r²SCAN predicts that a (11-20)-oriented surface of Nb4AgSnC2 [P-6m2] (7.9-Å-thick slab) has a work function of 3.74 eV. HSE gives Cs2ZnSnTe4 [I-42m] a formation energy of -0.77 eV per atom. MACE-MPA-0 (machine-learned potential) predicts that a (110)-oriented surface of Ta4NbMo5 [P4/mmm] (9.0-Å-thick slab) has a surface energy of 2.71 J/m². r²SCAN gives a (110)-oriented surface of Hf4MnFe3 [P4/mmm] (8.8-Å-thick slab) (remark: doubtful) a work function of 4.46 eV. HSE gives the (001) surface of Cu2HfSSe2 [C2/m] (6.6 Å film) an ionization potential of 4.90 eV. SOGGA predicts that a 2D sheet of UO2F2 [R-3m] (4-layer) has an ionization potential of 8.60 eV. MACE-MPA-0 (machine-learned potential) predicts that Ca9Te2SeC9 [P-62m] has a formation energy of -0.60 eV per atom. r²SCAN predicts that the (001) surface of CrNi2 [I4/mmm] (21.3 Å film) has a work function of 4.43 eV. r²SCAN predicts that Co substituting for Pt (site 1 of 4) in Sc2Pt9Ni [P4/mmm] (1 in 18) has a density of states within about 0.4 eV of the Fermi level of 0.837 states/eV per atom, a spin polarisation near the Fermi level of -20.50 % and a largest spin moment on one atom of 2.177 μB. r²SCAN gives Nb substituting for Mo (site 2 of 4) in TiMo7 [P4/mmm] (1 in 28) a substitution energy of -0.11 eV. TPSS gives Ti2CrGa2 [P4/mbm] a net magnetic moment of 0.31 μB per atom. r²SCAN gives a neutral S monovacancy (V_S) (site 2 of 2) in CsAcS2 [R3m] (28-atom host supercell) a net spin moment of the cell of 0.000 μB and a largest spin moment on one atom of 0.024 μB. PBEsol+DMFT gives the (100) surface of CoGe [Pnma] (10.7 Å film) a largest lasting moment of a d shell in the paramagnet of 0.795 μB, a largest instantaneous moment of a d shell of 1.561 μB and a mass enhancement of the quasiparticles of 2.245. r²SCAN predicts that Cs4CrSe2S2 [C2] has a net magnetic moment of 0.22 μB per atom. CAM-B3LYP gives neutral antisite In on the Sc sublattice (In_Sc) (site 2 of 3) in YSc6InN8 [P4/mmm] (32-atom host supercell) a calculated gap between filled and empty levels of 4.329 eV. PET-OMAD-S (machine-learned potential) predicts that SrCaAs2P4 [P1] has a bulk modulus of 48 GPa. HSE gives a slab cut parallel to the (10-10) plane of Cu7Zn2 (~12 Å thick, outermost Cu replaced by Au) a calculated band gap of 0.00 eV. optB88-vdW predicts that a (110)-oriented surface of Hf3MoRu2 [P4/mmm] (4.5-Å-thick slab) (remark: doubtful: it includes the strain energy of another functional's geometry) has a surface energy of 2.28 J/m². vdW-DF-C09 gives a (110)-oriented surface of LaPd2Sn2 [C2/m] (13.0-Å-thick slab) a surface energy of 1.34 J/m². WC gives Ba3CaRh2O9 [P-3m1] a density of states within about 0.4 eV of the Fermi level of 0.701 states/eV per atom and a largest spin moment on one atom of 0.001 μB. GGA-PBEsol predicts that substitutional Pt on the Cu site (Pt_Cu) (site 3 of 3) in PdCu6 [R-3m] (1 out of 24) has a substitution energy of -0.48 eV. r²SCAN predicts that Sn3Si2 [Imma] has a transverse speed of sound in a polycrystal of 2.711 km/s and an elastic Debye temperature of 293.0 K. r²SCAN predicts that a neutral Ti monovacancy (V_Ti) (10-fold site) in Ti3Co5 [Pbam] (32-atom host supercell) (remark: doubtful) has a mean outward shift of the defect site's first shell of neighbours of -0.278 Å and a largest shift of a host atom of 2.194 Å. MACE-MPA-0 (machine-learned potential) gives a neutral Te-on-Se antisite in a sheet of W2SeTe3 (36-atom cell, from the pure elements) a formation energy of 0.57 eV. r²SCAN+rVV10 predicts that substitutional Bi on the Mn site (Bi_Mn) in MgMnHfSe4 [Imma] (1 out of 4) (remark: doubtful: it includes the strain energy of another functional's geometry) has a substitution energy of 1.76 eV. LDA gives substitutional Au on the Ag site (Au_Ag) in AgCu7 [Fmmm] (1 out of 4) (remark: doubtful: it includes the strain energy of another functional's geometry) a substitution energy of -0.42 eV. rev-vdW-DF2 predicts that Ti2ZrMoSe7Te [Pm] has a volume of 22.6 Å³ per atom. r²SCAN+D3(BJ)-ATM gives a (110)-oriented surface of VSnO4 [I41md] (13.9-Å-thick slab) a net magnetic moment of 0.17 μB per atom. GGA-PBEsol predicts that a (11-20)-oriented surface of Nb4ZnSnC2 [P-6m2] (7.9-Å-thick slab) has a work function of 3.77 eV. LDA gives a 2D sheet of Pb2Bi2S5 [P-3m1] (2-layer) an electron affinity of 5.56 eV. LDA predicts that hexagonal InGaO3 [P63/mmc] has a calculated widest gap near the Fermi level of 1.538 eV and a calculated gap between filled and empty levels of 1.538 eV. When InGaO3 (β-Ga2O3 type, C2/m) is measured, the band gap is 3.3 eV (approximate). WC predicts that In6BiSb2Se3 [C2/m] has a density of states within about 0.4 eV of the Fermi level of 0.339 states/eV per atom.